Calculated properties

Q: What does MS2 give for TaHf2AlB8 [P6/mmm]?
A: The mean density of states in a window of roughly ±0.4 eV centred on E_F is 0.179 states/eV per atom.